Computed values

Formula	Case	Theory	Remark	Quadrupole coupling C_Q of ¹⁷O [MHz]
amorphous InGaZnO4 of low density (5.53 g/cm³)	O atom (bonded to 2 In and 1 Zn; 3.04 Å from the defect) at an O vacancy (charge +2; the missing O was bonded to 3 In and 1 Zn; nearest metals In at 2.2 Å, In at 2.4 Å, In at 2.8 Å, In at 3.3 Å and Zn at 3.5 Å)	LAK on r2SCAN geometries	such values missed their lab check; a learned potential made the glass; includes a lasting rearrangement of the glass	4.15